First-principles data

Within r2SCAN+rVV10//rev-vdW-DF2, the elementary step Ru(CH2CHCH2)2* + O* → Ru(CH2CHCH2)(CH2CHCH)* + OH* on Ru(0001) (remark: this method puts whole depositions too far uphill) is found to have a ΔE of reaction with adsorbates at infinite separation of 0.22 eV.

The reaction BuNH2* → BuNH2 at a full inhibitor layer of butylamine (bound by BuNH2 + OH* → C4H10N* + H2O; 3.6 per nm²) on a-Al2O3 slab with 7.2 surface OH per nm² (1.11 nm² supercell) was studied in HSE06-D3(BJ)//r2SCAN+rVV10 (remark: r2SCAN+rVV10 missed its lab check on layers' densities and losses; one patch of a glass that a learned potential made; the gaseous product is hardly bound there; the slab has a lower form), where its reaction energy to the adsorbed products equals 1.00 eV.

Within optB88-vdW//rev-vdW-DF2, the reaction NiCp2* → Ni(Cp)* + (Cp)* on Ni/Si-terminated NiSi(111) (remark: this method puts whole depositions too far uphill) is found to have a ΔE of reaction with adsorbates at infinite separation of -2.57 eV.

Within r2SCAN+rVV10//rev-vdW-DF2, the reaction Mo(CH2CHCH2)(CO)* → Mo(CO)* + CH2CHCH2* on Mo(111) (remark: this method puts whole depositions too far uphill) is found to have a ΔE of reaction with adsorbates at infinite separation of 0.40 eV.

The reaction N-H* + SiMe3Cl → N-SiMe3* + HCl (SiMe3Cl = chlorotrimethylsilane) on amorphous Si3N4 with 4.3 NH2 and 4.3 NH per nm² (1.16 nm² cell) was studied in rev-vdW-DF2//r2SCAN+rVV10 (remark: not checked against measurements; its edge-sharing tetrahedra may be unusually reactive; one patch of a glass that a learned potential made; the slab has a lower form), where its ΔE_rxn (separated reactants → separated products) equals 0.14 eV.

The etch step (*O)Si(OH)3 + H2O(g) + NH3(g) → *OH + NH3(g) + Si(OH)4(g) (H2O breaking the last Si-O back bond, with NH3 as the proton's relay; once the site has reacted with 1 H2O) on hydroxylated α-quartz SiO2(0001) (9.7 geminal silanols/nm²) (1.44 nm² surface cell) was studied in r2SCAN+rVV10 (remark: not checked against measurements; other bonds change too), where its ΔE (separated reactants → separated products) equals 0.90 eV, its reaction energy from separated reactants to adsorbed products equals -0.79 eV and its energy cost of releasing both volatile products from the surface into the gas phase equals 1.69 eV.

Within r2SCAN+rVV10//rev-vdW-DF2, CH3NHCHCH2* dissociation to CH3NHCCH2* + H* at the (111) surface of nickel (remark: not checked against measurements) is found to have a ΔE of reaction with adsorbates at infinite separation of -0.08 eV.

Within optB88-vdW//rev-vdW-DF2, BH2OH* dissociation to BHOH* + H* at the (110) surface of tungsten (remark: not checked against measurements) is found to have a ΔE of reaction with adsorbates at infinite separation of -0.08 eV.